formula	symmetry	system	method	result
In6Al	#12	(100) face, film 17.5 angstroms in thickness	PET-MAD-S 1.6 (machine-learned potential)	E_surf 0.36 J/m2
Mg3MnTe4	#115	neutral Mn vacancy (VMn), supercell of 32 atoms	r2SCANh	calculated largest energy gap near the Fermi level 2.177 eV; calculated energy gap between occupied and unoccupied states 0.559 eV; total spin moment per cell 3 μB; maximum spin magnetic moment on a single atom 4.400 μB